Computed values

Task: estimate the r2SCAN+rVV10 result for S adsorbed on clean Rh(100), coverage 13.9 nm⁻² (1.15 nm² cell) (remark: a rebuilt layer, which a real surface needn't reach; from a provisional projection; its electronic state is in doubt; r2SCAN+rVV10's magnetism here may be an artefact).
Answer: mean ICOHP of the intact Rh–Rh back bonds before modification, for surface Rh bonded to 2 S of the added atoms -1.18 eV and bond-averaged ICOHP for intact back bonds from surface Rh with 2 added S to neighboring Rh, after modification -1.10 eV